Compound & System & Theory & Remark & Result \\
\hline
clean (100)-oriented TiN surface & reaction MeSH → SMe* + H* (by S-H scission, with the H going to the surface's N; MeSH = methanethiol), A = 1.16 nm² per cell & r2SCAN+rVV10 & - & Bader charge on the reacting Ti atom in the transition state 1.86 e; Bader charge on the reacting N atom in the transition state -1.74 e; Bader charge on the reacting S atom in the transition state -0.39 e; Bader charge on the reacting H atom in the transition state 0.27 e \\
amorphous TiO$_{2}$ film surface with an areal OH density of 4.1/nm² & reaction [C6H6N]* + MoO2Cl2 → Cl* + [C6H6N]MoO2Cl at a full inhibitor layer of aniline (bound by aniline + OH* → C6H6N* + H2O; 2.7 per nm²), A = 1.46 nm² per cell & r2SCAN+rVV10 & an unconfirmed saddle; one patch of a glass that a learned potential made & Bader charge on the reacting Ti atom in the transition state 2.24 e; Bader charge on the reacting N atom in the transition state -1.28 e; Bader charge on the reacting Mo atom in the transition state 2.55 e; Bader charge on the reacting Cl atom in the transition state -0.56 e \\